DFT results

At the r²SCAN+rVV10 level, monoclinic Br6 Cd1 Te1 [C2/m] shows an average volume per atom of 31.2 Å3/atom.